DFT results

With ωB97X-D3(BJ), we obtain for gaseous SiClBr (name: bromochlorosilylene) a zero point energy (ZPE) of 0.070 eV.
Calculations on gaseous Ir(EtCp)(cod) (name: (1,5-cyclooctadiene)(ethylcyclopentadienyl)iridium) with ωB97X-D3(BJ) yield a zero point energy (ZPE) of 8.908 eV.
With ωB97X-D3(BJ), we obtain for gaseous GaCl3(AsH3)⁻ (doublet, in loosely held pieces, anion of: (arsine)trichlorogallium) a zero point energy (ZPE) of 0.726 eV, a smallest harmonic wavenumber of 19 cm⁻¹ and a harmonic wavenumber of the highest-frequency mode of 2308 cm⁻¹.
With ωB97X-D3(BJ), we obtain for gaseous AuCl2⁺ (triplet, cation of: gold dichloride) (remark: a ground state's spin is unsure) a zero point energy (ZPE) of 0.052 eV.